Simulation summary

Formula & System & Theory & Remark & Result \\
\hline
baddeleyite-type HfO2 & defect pair of a Si dopant on a Hf site and the O vacancy, on the O site with 3 Hf neighbours at a mean 2.08 Å, net spin 1 μB at charge +1 and 0 μB at charge 0, in a metastable form at charge 0 & DD-r²SCAN & one charge is never the lowest (negative U); such values missed their lab check & vertical emission energy if radiative (electron capture at charge +1) 0.34 eV; vertical photoionization energy (electron release from charge 0) 2.96 eV \\
4H-SiC & defect pair of a Sc dopant on a Si site and the Si vacancy, on the quasi-cubic site of Si and the quasi-cubic site of Si, net spin 1 μB at charge 0 and 2 μB at charge -1 & r2SCAN & the same atoms are lower as another defect; the spin is unsure; may be a broken-symmetry spin state; such energies were too low in their lab check & vertical emission energy if radiative (electron capture at charge 0) 1.45 eV; vertical photoionization energy (electron release from charge -1) 2.21 eV; vertical emission energy if radiative (hole capture at charge -1) 0.40 eV; vertical photoionization energy (hole release from charge 0) 1.16 eV \\